Crystal  Space group  System  Method  Remark  Cell spin magnetic moment [μB]  Maximum local spin moment [μB]
Ga4Al4TeSe7  P3m1  Zn substituting for Ga (site 2 of 4), 1 in 16  rVV10  doubtful: the moment doesn't fit the electron count, so bands are partly filled on this k-mesh  0.640  0.039
GeF2  P212121  Bi_Ge center, 1-in-8 replacement  r2SCAN  -  1  0.272